Calculated properties

Zr4CoIr (space group I422) by r²SCAN -> mean density of states in a window of roughly ±0.4 eV centred on E$_{F}$ 1.040 states/eV per atom